{"formula": "hexagonal ScMg3Zr3", "sg": "P6_3/m", "xc": "r2SCAN", "zz component of the Sc electric-field-gradient tensor in its principal axis system [×10²¹ V/m²]": 0.95, "η of the EFG at Sc": 0.00, "Sc quadrupolar coupling magnitude [MHz]": 5.04, "max. NQR freq. (Sc) [MHz]": 1.08, "zz component of the Mg electric-field-gradient tensor in its principal axis system [×10²¹ V/m²]": -0.61, "η of the EFG at Mg": 0.11}
{"formula": "Sb3AsS6", "sg": "Cmc21", "xc": "r2SCAN+rVV10", "zz component of the As electric-field-gradient tensor in its principal axis system [×10²¹ V/m²]": -14.9, "η of the EFG at As": 0.43, "As quadrupolar coupling magnitude [MHz]": 112, "max. NQR freq. (As) [MHz]": 57.8}
{"formula": "orthorhombic Hf2TiNi4Ge4", "sg": "Immm", "xc": "r2SCAN", "zz component of the Hf electric-field-gradient tensor in its principal axis system [×10²¹ V/m²]": -10.6, "η of the EFG at Hf": 0.79, "Hf quadrupolar coupling magnitude [MHz]": 866, "max. NQR freq. (Hf) [MHz]": 173, "zz component of the Ti electric-field-gradient tensor in its principal axis system [×10²¹ V/m²]": -1.03, "η of the EFG at Ti": 0.65}
{"formula": "tetragonal Fe2Pd3Cu", "sg": "P4/mmm", "xc": "r2SCAN", "zz component of the Fe electric-field-gradient tensor in its principal axis system [×10²¹ V/m²]": 3.05, "η of the EFG at Fe": 0.00, "zz component of the Cu electric-field-gradient tensor in its principal axis system [×10²¹ V/m²]": -0.49, "η of the EFG at Cu": 0.00, "Cu quadrupolar coupling magnitude [MHz]": 2.61, "max. NQR freq. (Cu) [MHz]": 1.30}
{"formula": "HfPd5", "sg": "Cmmm", "xc": "r2SCAN", "zz component of the Hf electric-field-gradient tensor in its principal axis system [×10²¹ V/m²]": 3.28, "η of the EFG at Hf": 0.59, "Hf quadrupolar coupling magnitude [MHz]": 267, "max. NQR freq. (Hf) [MHz]": 55.1}
{"formula": "MnAuZn", "sg": "P-62m", "xc": "r2SCAN", "zz component of the Mn electric-field-gradient tensor in its principal axis system [×10²¹ V/m²]": 0.88, "η of the EFG at Mn": 0.55, "Mn quadrupolar coupling magnitude [MHz]": 7.03, "max. NQR freq. (Mn) [MHz]": 2.00, "zz component of the Zn electric-field-gradient tensor in its principal axis system [×10²¹ V/m²]": 3.98, "η of the EFG at Zn": 0.01}
{"formula": "orthorhombic NbRu6Al5", "sg": "Immm", "xc": "r2SCAN", "zz component of the Nb electric-field-gradient tensor in its principal axis system [×10²¹ V/m²]": -0.60, "η of the EFG at Nb": 0.01, "Nb quadrupolar coupling magnitude [MHz]": 4.63, "max. NQR freq. (Nb) [MHz]": 0.771}
{"formula": "triclinic ScZr9O20", "sg": "P1", "xc": "r2SCAN", "zz component of the Sc electric-field-gradient tensor in its principal axis system [×10²¹ V/m²]": 2.22, "η of the EFG at Sc": 0.11, "Sc quadrupolar coupling magnitude [MHz]": 11.8, "max. NQR freq. (Sc) [MHz]": 2.53}
{"formula": "Ba4RhI3", "sg": "P2/c", "xc": "r2SCAN+rVV10", "zz component of the Rh electric-field-gradient tensor in its principal axis system [×10²¹ V/m²]": -10.9, "η of the EFG at Rh": 0.01}
{"formula": "orthorhombic Pd8Sn2B", "sg": "Immm", "xc": "r2SCAN", "zz component of the Sn electric-field-gradient tensor in its principal axis system [×10²¹ V/m²]": -4.71, "η of the EFG at Sn": 0.60, "zz component of the B electric-field-gradient tensor in its principal axis system [×10²¹ V/m²]": 1.64, "η of the EFG at B": 0.22, "B quadrupolar coupling magnitude [MHz]": 1.61, "max. NQR freq. (B) [MHz]": 0.813}
{"formula": "hexagonal NdRhIn", "sg": "P-62m", "xc": "r2SCAN", "zz component of the In electric-field-gradient tensor in its principal axis system [×10²¹ V/m²]": 2.83, "η of the EFG at In": 0.39, "In quadrupolar coupling magnitude [MHz]": 52.9, "max. NQR freq. (In) [MHz]": 8.70}
{"formula": "tetragonal Sr2Eu2SbAsO", "sg": "I4mm", "xc": "r2SCAN+rVV10", "zz component of the Eu electric-field-gradient tensor in its principal axis system [×10²¹ V/m²]": -25.4, "η of the EFG at Eu": 0.16, "Eu quadrupolar coupling magnitude [MHz]": 555, "max. NQR freq. (Eu) [MHz]": 166, "zz component of the Sb electric-field-gradient tensor in its principal axis system [×10²¹ V/m²]": -3.50, "η of the EFG at Sb": 0.00}
{"formula": "Li2TaNbS4", "sg": "P-6m2", "xc": "r2SCAN", "zz component of the Li electric-field-gradient tensor in its principal axis system [×10²¹ V/m²]": -0.052, "η of the EFG at Li": 0.00, "Li quadrupolar coupling magnitude [MHz]": 0.051, "max. NQR freq. (Li) [MHz]": 0.025, "zz component of the Ta electric-field-gradient tensor in its principal axis system [×10²¹ V/m²]": -6.75, "η of the EFG at Ta": 0.00}
{"formula": "monoclinic LiTbP4O12", "sg": "C2/c", "xc": "r2SCAN", "zz component of the Li electric-field-gradient tensor in its principal axis system [×10²¹ V/m²]": -0.168, "η of the EFG at Li": 0.28, "Li quadrupolar coupling magnitude [MHz]": 0.162, "max. NQR freq. (Li) [MHz]": 0.082}
{"formula": "monoclinic Rb2(H6TeO6)(SO4)", "sg": "P2_1/c", "xc": "r2SCAN", "zz component of the S electric-field-gradient tensor in its principal axis system [×10²¹ V/m²]": 0.56, "η of the EFG at S": 0.97, "S quadrupolar coupling magnitude [MHz]": 0.945, "max. NQR freq. (S) [MHz]": 0.542}
{"formula": "orthorhombic Hf6FeRh5", "sg": "Cmmm", "xc": "r2SCAN", "zz component of the Fe electric-field-gradient tensor in its principal axis system [×10²¹ V/m²]": -0.80, "η of the EFG at Fe": 0.31}
{"formula": "rhombohedral CaTiF6", "sg": "R-3", "xc": "r2SCAN", "zz component of the Ca electric-field-gradient tensor in its principal axis system [×10²¹ V/m²]": -0.127, "η of the EFG at Ca": 0.00, "Ca quadrupolar coupling magnitude [MHz]": 0.125, "max. NQR freq. (Ca) [MHz]": 0.027, "zz component of the Ti electric-field-gradient tensor in its principal axis system [×10²¹ V/m²]": -0.099, "η of the EFG at Ti": 0.00}
{"formula": "tetragonal Mg4Pd", "sg": "I4_1/a", "xc": "r2SCAN", "zz component of the Mg electric-field-gradient tensor in its principal axis system [×10²¹ V/m²]": 1.53, "η of the EFG at Mg": 0.16, "Mg quadrupolar coupling magnitude [MHz]": 7.34, "max. NQR freq. (Mg) [MHz]": 2.19}
{"formula": "monoclinic Y2CoSi2", "sg": "C2/m", "xc": "r2SCAN", "zz component of the Co electric-field-gradient tensor in its principal axis system [×10²¹ V/m²]": -5.16, "η of the EFG at Co": 0.81, "Co quadrupolar coupling magnitude [MHz]": 52.4, "max. NQR freq. (Co) [MHz]": 10.4}
{"formula": "monoclinic Ca4PdGe", "sg": "C2/c", "xc": "r2SCAN", "zz component of the Pd electric-field-gradient tensor in its principal axis system [×10²¹ V/m²]": 10.5, "η of the EFG at Pd": 0.41, "Pd quadrupolar coupling magnitude [MHz]": 167, "max. NQR freq. (Pd) [MHz]": 48.5, "zz component of the Ge electric-field-gradient tensor in its principal axis system [×10²¹ V/m²]": 6.00, "η of the EFG at Ge": 0.11}
{"formula": "tetragonal Ca4BiAs2", "sg": "I-42d", "xc": "r2SCAN+rVV10", "zz component of the Ca electric-field-gradient tensor in its principal axis system [×10²¹ V/m²]": -1.08, "η of the EFG at Ca": 0.86, "Ca quadrupolar coupling magnitude [MHz]": 1.06, "max. NQR freq. (Ca) [MHz]": 0.209, "zz component of the Bi electric-field-gradient tensor in its principal axis system [×10²¹ V/m²]": 14.6, "η of the EFG at Bi": 0.00}
{"formula": "rhombohedral La8P3Se5", "sg": "R-3m", "xc": "r2SCAN+rVV10", "zz component of the P electric-field-gradient tensor in its principal axis system [×10²¹ V/m²]": -0.39, "η of the EFG at P": 0.73}
{"formula": "rhombohedral Sr3MgPd8", "sg": "R3m", "xc": "r2SCAN", "zz component of the Mg electric-field-gradient tensor in its principal axis system [×10²¹ V/m²]": -0.27, "η of the EFG at Mg": 0.00, "Mg quadrupolar coupling magnitude [MHz]": 1.29, "max. NQR freq. (Mg) [MHz]": 0.388}
{"formula": "NiSnAs", "sg": "Pmn21", "xc": "r2SCAN", "zz component of the As electric-field-gradient tensor in its principal axis system [×10²¹ V/m²]": -9.72, "η of the EFG at As": 0.10, "As quadrupolar coupling magnitude [MHz]": 73.1, "max. NQR freq. (As) [MHz]": 36.6}